Computed values

- spinel Cr2CoO4: AM05 μ_spin(Co) 2.15 μ_B, μ_spin(Cr) 2.23 μ_B
- scheelite LuLiF4: rev-vdW-DF2 V/N 12 Å3/atom